Calculated properties

| formula | case | theory | net unpaired spin inside the atomic Voronoi polyhedron [electrons] | s contribution to the site's PAW-sphere spin magnetisation [electrons] | local p-channel spin population (PAW-sphere projection) [electrons] | integrated d spin density inside the atomic PAW sphere [electrons] |
|---|---|---|---|---|---|---|
| 4H-silicon carbide | F-Cl pair (F_i–Cl_C), 4H polytype, charge +1, spin 1/2, on the hexagonal site of C, about C1 symmetry, nucleus: Si with 4 C at 1.87 to 1.90 Å, 3.15 Å from the atom with the most spin | HSE06 | 0.013 | 0.003 | 0.003 | 0.002 |